DFT results

compound, case, method, remark, initial-state zinc 1s core-electron binding energy minus its mean value in the film without defects [eV], "initial-state contribution to the Zn 1s binding energy shift, referenced to the same atom with no defect present [eV]"
amorphous InGaZnO₄, "Zn atom (bonded to 4 O; 3.82 Å from the defect) at an O vacancy (charge 0; the missing O was bonded to 1 In and 2 Zn; nearest metals Zn at 1.9 Å, In at 1.9 Å, Zn at 2.3 Å, Ga at 2.8 Å and Ga at 3.0 Å)", r²SCAN, not checked against measurements; a learned potential made the glass; with the core hole its sign may differ, 0.06, 0.01